{"compound": "hexagonal TcMnAs", "space_group": "P-62m, No. 189", "method": "r2SCAN, from the Fermi surface", "mean plasma frequency [eV]": 2.14}
{"compound": "rhombohedral HBO2", "space_group": "R3, No. 146", "method": "HSE", "calculated band gap [eV]": 8.39}
{"compound": "rhombohedral Cs2Nb3ReO12", "space_group": "R3m, No. 160", "system": "spin polarisation off", "method": "r²SCAN", "density [g/cm³]": 5.33, "cohesive energy [eV/atom]": 6.04}
{"compound": "cubic Cs2BiReO6", "space_group": "Fm-3m, No. 225", "method": "r²SCAN", "volume [Å³ per atom]": 16.0}